We ran DFT-PBEsol on BaPdO3 [C2/m] and found that its V/N is 14.6 A^3/atom.